DFT results

Hf(NMe2)4 adsorbed on hydroxylated monoclinic ZrO2(001), with 7.5 bridging OH per nm², undissociated, 0.93 molecules/nm²
functional: r2SCAN+rVV10
remark: at best metastable, as a reacted form is lower in r2SCAN+rVV10
shortest bond from adsorbate N to surface Zr: 2.39 Å
shortest bond from adsorbate Hf to surface O: 2.16 Å
largest Hf-N bond length change, adsorbed minus free molecule: 0.305 Å
largest C-N bond length change, adsorbed minus free molecule: 0.032 Å
largest C-H bond length change, adsorbed minus free molecule: -0.012 Å

pyridine adsorbate on pristine ZrN(100), undissociated, 0.73 molecules/nm²
functional: rev-vdW-DF2
shortest bond from adsorbate N to surface Zr: 2.21 Å